{"compound": "L12 Ni3Sn", "space_group": "Pm-3m", "system": "Ga substituting for Ni, 1 in 24", "method": "PBEsol", "density of electronic states g(E) within roughly 0.4 eV on either side of the Fermi level [states/eV per atom]": 0.548}
{"compound": "triclinic Ba4In2TeSe7", "space_group": "P1, No. 1", "method": "PBEsol", "density of electronic states g(E) within roughly 0.4 eV on either side of the Fermi level [states/eV per atom]": 0.073}
{"compound": "tetragonal YCuOSe(100) surface", "space_group": "P4/nmm, No. 129", "system": "3.8 Å thin film", "method": "HSE06", "electron affinity (EA) [eV]": 2.73}
{"compound": "Ba2Ru7O18", "space_group": "P-1", "method": "AM05", "density of electronic states g(E) within roughly 0.4 eV on either side of the Fermi level [states/eV per atom]": 0.703, "near-EF spin polarization [%]": -0.50, "largest local spin magnetic moment μ_spin [Bohr magnetons]": 0.179}
{"compound": "tetragonal NaMgAsO4", "space_group": "I-4, No. 82", "system": "germanium substituting for arsenic (Ge_As), substitution level 1/5", "method": "r²SCAN", "unit cell dimension a [angstrom]": 5.224, "unit-cell parameter c [angstrom]": 7.841, "average bond length at the dopant site (4 nearest neighbors) [angstrom]": 1.747, "ΔV_atom/V_atom [%]": 1.101}
{"compound": "rhombohedral CoPdSi4(11-20) surface", "space_group": "R-3m, No. 166", "system": "3.9 Å thin film", "method": "r²SCAN", "density of electronic states g(E) within roughly 0.2 eV on either side of the Fermi level [states/eV per atom]": 0.375}
{"compound": "monoclinic SrGaTaO5(110) surface", "space_group": "C2/c, No. 15", "system": "10.4 Å thin film", "method": "HSE06", "ionization potential (IP) [eV]": 6.83}
{"compound": "MgSc3Ir2", "space_group": "P4/mmm", "system": "Cd substituting for Mg, 1 in 4", "method": "PBEsol", "density of electronic states g(E) within roughly 0.4 eV on either side of the Fermi level [states/eV per atom]": 0.580}